Calculated properties

SnCd2Te3 (100) surface (I4/mmm), thickness t = 6.6 Å by PET-OMat-S (machine-learned potential) => surface energy 0.35 J/m²
HfVO4 (001) surface (P2_1/c), thickness t = 15.3 Å by GGA-PBEsol => surface energy 1.08 J/m²